r2SCAN+rVV10 gives tetragonal MnNiSe2 [P4/mmm, tetragonal] a mean Bader charge (Ni) of 0.71 e, a mean Bader charge (Mn) of 1.17 e and a mean Bader charge (Se) of -0.94 e. r2SCAN meta-GGA gives monoclinic RuInCa2O6 [P21/c, monoclinic] a mean Bader charge (Ca) of 1.60 e, a mean Bader charge (In) of 1.97 e, a mean Bader charge (Ru) of 2.14 e and a mean Bader charge (O) of -1.22 e. r2SCAN meta-GGA predicts that La2TiZnAs2O2 [P-4m2] has a mean Bader charge (La) of 1.99 e, a mean Bader charge (Ti) of 1.29 e, a mean Bader charge (Zn) of 0.23 e, a mean Bader charge (As) of -1.40 e and a mean Bader charge (O) of -1.35 e. r2SCAN meta-GGA predicts that orthorhombic Pt3RhMg [Cmcm, orthorhombic] has a mean Bader charge (Mg) of 1.65 e, a mean Bader charge (Rh) of -0.19 e and a mean Bader charge (Pt) of -0.49 e. r2SCAN meta-GGA gives hexagonal Au3Ni2La [P6/mmm, hexagonal] a mean Bader charge (La) of 1.66 e, a mean Bader charge (Ni) of 0.01 e and a mean Bader charge (Au) of -0.56 e. r2SCAN+rVV10 predicts that tetragonal SnAu4Sr2Sb3 [P-4m2, tetragonal] has a mean Bader charge (Sr) of 1.47 e, a mean Bader charge (Au) of -0.83 e, a mean Bader charge (Sn) of 0.32 e and a mean Bader charge (Sb) of 0.02 e. r2SCAN meta-GGA gives tetragonal Ir3RhY2Si4 [P-4m2, tetragonal] a mean Bader charge (Y) of 1.82 e, a mean Bader charge (Rh) of -0.93 e, a mean Bader charge (Ir) of -2.26 e and a mean Bader charge (Si) of 1.02 e. r2SCAN meta-GGA gives hexagonal Ga3Cu2Y [P6/mmm, hexagonal] a mean Bader charge (Y) of 1.65 e, a mean Bader charge (Cu) of -0.42 e and a mean Bader charge (Ga) of -0.27 e. r2SCAN meta-GGA predicts that rhombohedral Sc2GeN [R-3m, rhombohedral] has a mean Bader charge (Sc) of 1.64 e, a mean Bader charge (Ge) of -1.28 e and a mean Bader charge (N) of -1.99 e. r2SCAN+rVV10 predicts that monoclinic PaCs2I8 [C2/m, monoclinic] has a mean Bader charge (Cs) of 0.84 e, a mean Bader charge (Pa) of 2.15 e and a mean Bader charge (I) of -0.48 e. r2SCAN meta-GGA gives monoclinic Zn5Co2Ti4 [P2/m, monoclinic] a mean Bader charge (Ti) of 1.25 e, a mean Bader charge (Co) of -1.24 e and a mean Bader charge (Zn) of -0.51 e. r2SCAN meta-GGA predicts that orthorhombic Mo3W2Ta3 [Pmmm, orthorhombic] has a mean Bader charge (Ta) of 0.64 e, a mean Bader charge (W) of -0.64 e and a mean Bader charge (Mo) of -0.22 e. r2SCAN meta-GGA predicts that YPt2Al3 [C2/m] has a mean Bader charge (Y) of 1.81 e, a mean Bader charge (Pt) of -3.54 e and a mean Bader charge (Al) of 1.76 e. r2SCAN+U gives CsVP2O7 [P21/c] a mean Bader charge (Cs) of 0.91 e, a mean Bader charge (V) of 2.09 e, a mean Bader charge (P) of 3.88 e and a mean Bader charge (O) of -1.54 e. r2SCAN+rVV10 gives monoclinic GaLiCsI3 [P21/m, monoclinic] a mean Bader charge (Cs) of 0.82 e, a mean Bader charge (Li) of 0.89 e, a mean Bader charge (Ga) of 0.55 e and a mean Bader charge (I) of -0.75 e. r2SCAN meta-GGA predicts that triclinic Au2Cu9Ni [P-1, triclinic] has a mean Bader charge (Ni) of 0.02 e, a mean Bader charge (Cu) of 0.11 e and a mean Bader charge (Au) of -0.52 e. r2SCAN meta-GGA gives cubic AlHfRh2 [Fm-3m, cubic] a mean Bader charge (Rh) of -1.66 e, a mean Bader charge (Hf) of 1.74 e and a mean Bader charge (Al) of 1.58 e. r2SCAN meta-GGA predicts that tetragonal Al8Mn4Tb [I4/mmm, tetragonal] has a mean Bader charge (Tb) of 1.42 e, a mean Bader charge (Mn) of -1.17 e and a mean Bader charge (Al) of 0.41 e. r2SCAN meta-GGA predicts that rhombohedral chrome carbide [R-3c, rhombohedral] has a mean Bader charge (Cr) of 1.07 e and a mean Bader charge (C) of -1.61 e. r2SCAN meta-GGA gives hexagonal Pd6LaGe4 [P-6m2, hexagonal] a mean Bader charge (La) of 1.58 e, a mean Bader charge (Pd) of -0.38 e and a mean Bader charge (Ge) of 0.18 e. r2SCAN meta-GGA gives orthorhombic Ni3CoFe2 [Cmmm, orthorhombic] a mean Bader charge (Fe) of 0.39 e, a mean Bader charge (Co) of 0.03 e and a mean Bader charge (Ni) of -0.27 e. r2SCAN meta-GGA predicts that tetragonal GaRuCu2 [P4/mmm, tetragonal] has a mean Bader charge (Cu) of -0.01 e, a mean Bader charge (Ru) of -0.37 e and a mean Bader charge (Ga) of 0.38 e. r2SCAN meta-GGA predicts that Pd3Pt4Zn [C2/m] has a mean Bader charge (Pd) of 0.04 e, a mean Bader charge (Pt) of -0.20 e and a mean Bader charge (Zn) of 0.69 e. r2SCAN meta-GGA predicts that orthorhombic Sn2Al2Ba [Pnma, orthorhombic] has a mean Bader charge (Ba) of 1.31 e, a mean Bader charge (Al) of 1.18 e and a mean Bader charge (Sn) of -1.83 e. r2SCAN meta-GGA predicts that tetragonal Rh5MgSc2Si2 [P4/mbm, tetragonal] has a mean Bader charge (Sc) of 1.68 e, a mean Bader charge (Mg) of 1.57 e, a mean Bader charge (Rh) of -1.32 e and a mean Bader charge (Si) of 0.84 e. r2SCAN+rVV10 gives triclinic C9H7FO [P-1, triclinic] a mean Bader charge (C) of 0.15 e, a mean Bader charge (H) of 0.08 e, a mean Bader charge (O) of -1.22 e and a mean Bader charge (F) of -0.69 e. r2SCAN meta-GGA predicts that hexagonal Ni12La2Si7 [P-6, hexagonal] has a mean Bader charge (La) of 1.48 e, a mean Bader charge (Ni) of -0.35 e and a mean Bader charge (Si) of 0.18 e. r2SCAN meta-GGA gives K3Tl3PtO8 [R-3m] a mean Bader charge (K) of 0.84 e, a mean Bader charge (Tl) of 1.49 e, a mean Bader charge (Pt) of 1.60 e and a mean Bader charge (O) of -1.07 e. r2SCAN+U predicts that rhombohedral Ru3CuO12 [R3c, rhombohedral] has a mean Bader charge (Cu) of 1.14 e, a mean Bader charge (Ru) of 2.36 e and a mean Bader charge (O) of -0.68 e. r2SCAN meta-GGA gives triclinic MoMn2Se4 [P1, triclinic] a mean Bader charge (Mn) of 0.97 e, a mean Bader charge (Mo) of 0.89 e and a mean Bader charge (Se) of -0.71 e. r2SCAN meta-GGA gives monoclinic PtNi [P2/m, monoclinic] a mean Bader charge (Ni) of 0.37 e and a mean Bader charge (Pt) of -0.37 e. r2SCAN meta-GGA gives Ca5Si2As6 [Pbam] a mean Bader charge (Ca) of 1.43 e, a mean Bader charge (Si) of 0.85 e and a mean Bader charge (As) of -1.47 e.